Simulation summary

formula & case & functional & remark & formation energy relative to monoclinic P21/c bulk and gas-phase H$_2$O at 0 K [meV per cation] & E$_{rel}$ of the parent crystal (reference: bulk monoclinic P21/c) [meV per cation] \\
\hline
a free-standing (201) film of 8 cation layers cut from antipolar orthorhombic (Pbca) Hf0.5Zr0.5O2 & indexed on a 10.0 × 5.2 × 5.1 Å cell, Hf and Zr in alternate planes, with 3 H2O taken up on each face per 75 Å² cell & r²SCAN on r²SCAN+rVV10 geometries & not checked against measurements & 188.4 & 40.9 \\